Simulation summary

B4P2AsSb [P-4m2] was studied in rev-vdW-DF2, where its lowest optical-branch frequency at the BZ center (negative for an imaginary mode) equals 128.2 cm^-1. Within HSE06, TiTaNb4N6 [P-6m2] is found to have a DOS near EF (about ±0.4 eV) of 0.186 states/eV per atom. RuO2 [Pa-3] was studied in rev-vdW-DF2, where its DOS near EF (about ±0.4 eV) equals 0.568 states/eV per atom. Within RS-DDH, alpha-Ga2O3 [R-3c] (+4.5% uniaxial strain along [1-100]) is found to have a calculated direct band gap of 5.170 eV. Experiment gives unstrained Ga2O3 (α (corundum), R-3c) a smallest direct gap of 5.3 eV. Within r²SCAN, t-ZrO2 (-1% equibiaxial strain in (100)) is found to have a lowest optical-branch frequency at the BZ center (negative for an imaginary mode) of 92.61 cm^-1, an average lattice thermal conductivity at room temperature of 6.234 W/mK, a lattice contribution to the thermal conductivity normal to the c axis at room temperature of 7.029 W/mK, a c-axis component of the lattice thermal conductivity tensor at room temperature of 4.643 W/mK and an average κL at room temperature (isotopically pure) of 6.259 W/mK. Experiment gives unstrained ZrO2 (tetragonal, P42/nmc) a thermal conductivity of 2.5 W/(m K) (ceramic, 293 K, Y2O3-stabilised (Y-TZP)). Within r²SCAN, Ga2S2Se [I41md, #109] is found to have a volume of 25.0 A^3/atom. Cu2Zr [Cmcm, #63] was studied in PBEsol, where its lowest optical-branch frequency at the BZ center (negative for an imaginary mode) equals 59.00 cm^-1. Sn2PbSi [R3m] (on the lattice of Sn2GeSi) was studied in r²SCAN, where its mean NN distance equals 2.596 Å and its average distance from the Pb site to its 4 nearest neighbors equals 2.746 Å. Within HSE06, MgSrTe2 [R-3m, #166] is found to have a conduction-band effective mass of 0.33 m0. Within PET-OMat-S (machine-learned potential), MgZrIrIn [F-43m] is found to have a formation energy from the elements of -0.48 eV atom⁻¹. ZnPtAuSc [F-43m, #216] was studied in PBEsol, where its K0 equals 146 GPa. Within rev-vdW-DF2, PtTi2W [P4/mmm, #123] is found to have a volume of 15.5 A^3/atom. Within rMS-RPBEl, GaIrCa2N [P4/mmm, #123] is found to have a DOS near EF (about ±0.4 eV) of 0.455 states/eV per atom. Within PET-OMat-S (machine-learned potential), rhombohedral NbKO3 [R3m, #160] (+1% equibiaxial strain in (11-20)) is found to have a ΔE vs. the undeformed cell of 1.616 meV/atom and a direction-averaged in-plane stress σip (positive for tension) of 1.841 GPa. Within optB88-vdW, ZrYB4 [P6/mmm, #191] (1:1 superlattice) is found to have a volume of 11.2 A^3/atom. CdLi2SiSeTe3 [Cm, #8] was studied in HSE06, where its formation energy from the elements equals -0.71 eV atom⁻¹. Ag2ZnSnS4 [Pc] was studied in r²SCAN, where its volume equals 23.0 A^3/atom. Within HSE06, Ta3Nb2W [Cmmm] is found to have a volume of 17.6 A^3/atom. 1T-PdSe2 [P-3m1, #164] (applied [0001]–[1-100] shear of +0.75%) was studied in HISS, where its DOS near EF (about ±0.2 eV) equals 0.257 states/eV per atom, its average band velocity magnitude at EF equals 4.505 10⁵ m/s, its ΔE vs. the undeformed cell equals 0.088 meV/atom and its shearing stress (τ) equals 0.089 GPa. Within r²SCAN, AuIrBa2N [P4/mmm, #123] is found to have a lowest optical-branch frequency at the BZ center (negative for an imaginary mode) of 34.14 cm^-1. Within PBEsol, BiInRb2Br5Cl [P1, #1] is found to have a formation energy from the elements of -1.30 eV atom⁻¹. NaCl-type SnAs was studied in PBEsol, where its volume equals 23.4 A^3/atom. Within r²SCAN, InY3Mg2 [P-3m1, #164] is found to have a volume of 27.0 A^3/atom. ZnBeS2 [Pmc21, #26] was studied in SG4, where its reciprocal of the direction-averaged inverse hole effective mass equals 0.577 m0, its Voigt–Reuss–Hill shear modulus equals 45.01 GPa, its VRH-averaged elastic modulus E equals 115.3 GPa, its energy per atom referenced to the I-42d structure equals 12.08 meV/atom and its isotropic Poisson ratio (VRH) equals 0.281.